Simulation summary

[r²SCAN] tetragonal Nb₈Ba₅O₁₈ in No. 123: formation energy per atom = -2.96 eV per atom
[r²SCAN] trigonal Si₅N₇ in No. 147: formation energy per atom = -1.20 eV per atom
[GGA-PBEsol] MnP-type ruthenium arsenide: formation energy per atom = -0.28 eV per atom
[r2SCAN+rVV10] tetragonal Bi₃Ba₂K₃ in No. 108: formation energy per atom = -0.79 eV per atom
[r²SCAN] tetragonal Ru₂SrP₂ in No. 139: formation energy per atom = -1.04 eV per atom
[r²SCAN] cubic titanium trihydride in No. 223: formation energy per atom = -0.23 eV per atom
[r²SCAN] monoclinic BeK₂Si₄O₁₀ in No. 14: formation energy per atom = -2.91 eV per atom
[r²SCAN] TbScTa2O8 in P2: formation energy per atom = -3.50 eV per atom
[r2SCAN+rVV10] BaSrNI in P2/m: formation energy per atom = -1.30 eV per atom
[r²SCAN] hexagonal HgZr₂N in No. 194: formation energy per atom = -1.15 eV per atom
[vdW-DF3-opt2] tetragonal AgCsCl₃ in No. 139: formation energy per atom = -1.31 eV per atom
[r2SCAN+rVV10] BaGeAs2 in I-42d: formation energy per atom = -0.72 eV per atom
[r²SCAN] orthorhombic MgLiSCl in No. 31: formation energy per atom = -1.82 eV per atom
[GGA-PBEsol] tetragonal IrRa₂H₄ in No. 139: formation energy per atom = -0.50 eV per atom
[r²SCAN] monoclinic KNaI₂O₆ in No. 14: formation energy per atom = -0.95 eV per atom
[r2SCAN+D4] triclinic Sb₃O₅F₃ in No. 1: formation energy per atom = -1.82 eV per atom